Simulation summary

1. AgGa₂AsSe₂ (100) surface (I4̄m2), 8.0 Å film: DFT (r2SCAN) work function φ 4.55 eV
2. TaCo (110) surface (Cmcm), 12.7 Å film: hybrid DFT (HSE06) work function φ 4.10 eV
3. SrHfPt (P4/nmm), (100) surface, 7.0 Å film: hybrid DFT (HSE06) work function φ 2.99 eV
4. gamma-zirconium monohydride (101) surface, 10.8 Å film: r2SCAN+rVV10 work function φ 4.00 eV